- gaseous RuOF4⁺, doublet, cation of: tetrafluorooxoruthenium: ωB97X-D3(BJ) Ru–O distance 1.580 angstrom, ruthenium–fluorine distance (centre to ligand) 1.779 angstrom, narrowest F–Ru–F angle 85 degrees, largest F–Ru–F bond angle 145 degrees, smallest fluorine–ruthenium–oxygen angle 107 degrees, widest F–Ru–O angle 108 degrees
- Al0.75Sc0.25N, layered hexagonal, buckling suppressed by constraint, In dopant on 4.17% of cation sites, stress-free, one quasi-random Al34Sc12In2N48 cell: DFT-LDA (remark: not checked against measurements) lattice parameter a 3.391 angstrom, unit-cell parameter c 4.242 angstrom
- clean Cu(111), etch step SF6(g) → F (on 2 Cu) + F (on 3 Cu) + SF4 (on 1 Cu), where the SF4 is held only through its F, with no bond from its S to the surface (SF6 breaking its S-F bond), 0.88 nm² cell: r2SCAN+rVV10 (remark: a structure isn't fully relaxed) fluorine-sulfur distance in the transition-state geometry, for the bond that breaks 1.74 angstrom, ω_imag at the TS, lower bound on its absolute value 379 cm-1
- amorphous SiO2 with 4.1 OH per nm², reaction O-H* + MoO2Cl2 → O-MoO2Cl* + HCl at a full inhibitor layer of pyridine (bound by pyridine → pyridine*; 2.1 per nm²), less one molecule per cell,, 1.45 nm² cell, gas at 10 Pa: transition-state theory on ωB97M-V//r2SCAN+rVV10 (remark: not checked against measurements; one patch of a glass that a learned potential made; the slab has a lower form; with estimated vibrations) Arrhenius parameter Ea for the rate constant from the adsorbed state at 400 °C 0.95 eV, common logarithm of the forward reaction rate coefficient (per second, from the adsorbed state) at 400 °C 6.1, log10 of the reverse rate constant in s⁻¹ at 400 °C 11.2, log10 of the reactive sticking coefficient at 400 °C -4.1
- ZnSe, Zn-site Be (BeZn), neutral, 1e20 defects/cm³: PBEsol (partly with r2SCAN force constants) + T-matrix and Boltzmann transport (remark: the same calculation in r2SCAN missed its lab check; a lower structure may have been missed; this charge state may not be the stable one) κph at 300 K for a 20 nm phonon-boundary scattering length 3.48 W/(m·K), κph at 300 K for a 100 nm phonon-boundary scattering length 6.74 W/(m·K), κph at 300 K for a 1000 nm phonon-boundary scattering length 11.8 W/(m·K)
- single ruthenium adatom at the Ta-substituted A step (square microfacet) of Ru(0001), Ta in every third edge site: transition-state theory on r2SCAN+rVV10 with PBEsol's prefactor (remark: this method missed its lab check on barriers; the program warned about an electronic state; the slab's magnetism may be an artefact; the added element's arrangement is assumed) terrace diffusion hop rate per path at 25 °C 24000 s⁻¹, terrace diffusion hop rate per path at 100 °C 1.1e+06 s⁻¹, terrace diffusion hop rate per path at 250 °C 7.7e+07 s⁻¹, terrace diffusion hop rate per path at 400 °C 8.4e+08 s⁻¹
- amorphous mixed oxide of indium, gallium and zinc in the atomic proportions 2:1:2, 13 O atoms (those within 4 Å of the defect) at an O vacancy (charge 0; the missing O was bonded to 2 In and 2 Zn; nearest metals Zn at 1.6 Å, Zn at 1.7 Å, In at 1.9 Å, In at 2.6 Å and Ga at 3.4 Å): DFT (r2SCAN) (remark: not checked against measurements; a learned potential made the glass) average initial-state O 1s BE shift vs. the same atoms in the defect-free cell -0.07 eV
- first transition state in the aqueous cleavage of the B-O bond of B(OH)2-OSi(OH)3 (a cluster model of borosilicate glass) by water (helped by NH3), 3 further explicit waters, etchant at 1 mol/L, associative path; at this point: B-O forms and H transfer: ωB97M-V/SMD//B3LYP-D4 Wiberg bond order between the central B and the leaving O 0.89, IAO net charge q(B) of the central atom 0.92 e, IAO charge q(O) of the leaving atom -0.88 e, WBI of the forming B–O bond 0.28
- gas-phase dissociative electron attachment e⁻ + iPrNH2 → iPr⁻ + NH2, parent molecule: isopropylamine: B2GP-PLYP-D3(BJ)//ωB97X-D3(BJ) (remark: not checked against measurements) thermochemical threshold Eth(0 K) 3.84 eV
- sublimation reaction 2 WSF4(s) → W2F8S2(g), chain structure, space group Pca21, 8 formula units per primitive cell: r2SCAN+rVV10//rev-vdW-DF2 (remark: the same calculation in rev-vdW-DF2 missed its lab check on differences between like compounds) static sublimation energy without vibrational contributions 106.3 kJ mol⁻¹, molar sublimation enthalpy Δ_subH_m(298 K) 101.7 kJ mol⁻¹
- individual S atom on a suspended, defect-free hexagonal bilayer SiO2 membrane, where it lands: RPBE-D3(0) on r2SCAN+rVV10 geometries net spin magnetic moment μs 2 Bohr magnetons
- AlN(0001) with 0.75 ML NH2 and 0.25 ML NH3 on the surface Al atoms, after the reaction N-H* + MoOCl4 → N-MoOCl3* + HCl, H2 adsorbed, 1.00 nm² cell: transition-state theory on r2SCAN+rVV10 (remark: not checked against measurements; the polar slab has an unscreened field; the precursor's own reaction is doubtful; the reference surface relaxed to a lower form) base-10 logarithm of the Arrhenius A factor for non-dissociative desorption in s⁻¹ at 250 °C 12.5, log10[k_des,mol (s⁻¹)] at 150 °C 12.7, log10[k_des,mol (s⁻¹)] at 250 °C 12.7, log10[k_des,mol (s⁻¹)] at 350 °C 12.6, log10[k_des,mol (s⁻¹)] at 450 °C 12.6